First-principles data

slab model of the monoclinic HfO2 (111) surface (P21/c, free-standing, 6 cation layers), bare, Al_Hf (1) with H_i (1) per 49 Å² cell, both in the surface cation layer; r2SCAN+rVV10 (remark: not checked against measurements); Al solution energy with α-Al2O3 and H2O as reactants and monoclinic HfO2 as product -0.083 eV per Al; doping-induced change in the vacuum level difference (dopant-side surface minus opposite surface) -0.53 eV